DFT results

Compound	Symmetry	System	expt.	Functional	Remark	Result
wurtzite boron nitride	-	biaxially strained by +1% in the (10-10) plane	-	PBE	-	lowest zone-center optical phonon frequency (negative if imaginary) 469.1 1/cm
In5GaN6	P3m1	-	-	LDA	-	formation enthalpy -0.45 eV/atom
Sn5MgO6	P4mm	at p = 4 GPa	-	PBE+D3(BJ)	doubtful: the gap is so narrow that the bands may be crossed or inverted	computed direct gap Eg,dir 1.397 eV
VSSe	P3m1	+2% (0001) biaxial strain, out-of-plane dimension fixed	-	PBE+D3(BJ)	-	DOS near EF (about ±0.4 eV) 0.470 states/eV per atom; spin polarisation of the electronic states near the Fermi level -18.73 %; largest on-site spin moment 0.858 Bohr magnetons; strain energy per atom 8.253 meV per atom; mean biaxial stress (tension positive) 3.775 GPa
PdAg5Sn2	Pmm2	biaxially strained by +3% in the (100) plane	-	PBE	-	cell parameter a 4.660 Å; length of lattice vector b 6.149 Å; c 5.427 Å; ρ_calc 9.433 g cm⁻³; average nearest-neighbor distance ⟨dNN⟩ 2.887 Å; d_min(Pd–first shell) 2.813 Å
ordered Cd0.5Hg0.5Se0.5Te0.5	Pmm2	-	-	PET-OMat-S (machine-learned potential)	-	GH 13.52 GPa; polycrystalline Young's modulus (Hill) 36.24 GPa; Poisson's ratio (Voigt–Reuss–Hill average) 0.340; vL (polycrystal) 2.941 km/s; transverse wave speed cT in a polycrystalline solid 1.448 km/s; Debye temperature from elastic constants 150.2 K
tetragonal γ-lithium aluminate	-	biaxially strained by -0.8% in the (001) plane	-	PBE0@PBE	-	computed band gap 7.26 eV
VWO5	I4mm	-	-	PW91	-	DOS near EF (about ±0.2 eV) 0.317 states/eV per atom
B-tantalum pentoxide	-	-	Ta2O5 (phase not stated): band gap = 3.85 eV (crystalline)	PBE	-	computed band gap 3.08 eV
Mg2Al5	C2/m	-	-	PET-OMAD-S (machine-learned potential)	-	V/N 17.7 Å3/atom
Sn3Ge3N8	Imm2	-	-	SCAN	-	computed direct gap Eg,dir 0.790 eV
ordered BaZr0.5Ti0.5O3	Fm-3m	-	-	MACE-MPA-0 (machine-learned potential)	-	V/N 14.2 Å3/atom